Computed values

Al (space group Fm-3m), Ru_Al-H_i pair, 108-site supercell, 4.41 Å apart, sharing 1 host neighbour, H beside 4 Al by PBEsol on rescaled r2SCAN geometries (remark: not checked against measurements) => E_bind (> 0 attractive, < 0 repulsive) -0.001 eV
a Si dangling bond (backed by two Si and one Ge) near the interface of SiO2 on Si0.5Ge0.5(001) strained to Si, 0.8 Å into the Si0.5Ge0.5 from interface 2, total charge 0, reaction: Si-H + NH3 → Si-NH2 + H2 by RPBE (remark: one path at one site in one model; may include a change elsewhere in the stack; not checked against measurements) => ΔEIS relative to a lone neutral passivated DB and NH3 gas 1.47 eV, energy of the transition state with respect to a lone neutral passivated site and a free NH3 molecule 2.45 eV, ΔE of the final state (reference: passivated site alone at q = 0 and free NH3) 1.44 eV
Ge substituting for Ni in amorphous Ni50Zr50, mean over sites by PBEsol on r2SCAN geometries (remark: not checked against measurements; a learned potential made the glass; only 2 sites gave a value; sites were chosen for an easy hop of the host's atom) => binding energy of the solute–V_Ni pair at neighbouring sites (positive = bound) 0.15 eV, Em into a neighbouring V_Ni 0.65 eV
amorphous phase of In-Ga-Zn-O with 2:1:2 cation stoichiometry, O atom (bonded to 1 Ga and 2 Zn; to 1 In, 1 Ga and 2 Zn without the defect; 2.99 Å from the defect) at an O vacancy holding one H (charge +1; as H on metal; the missing O was bonded to 3 In and 1 Zn; nearest metals In at 1.8 Å, Zn at 2.0 Å, In at 2.2 Å, Ga at 3.5 Å and Zn at 3.7 Å) by r²SCAN (remark: such values missed their lab check; a learned potential made the glass; includes a lasting rearrangement of the glass; the sign means little, as η is near 1) => NQCC C_Q for ¹⁷O 2.25 MHz, EFG tensor asymmetry 1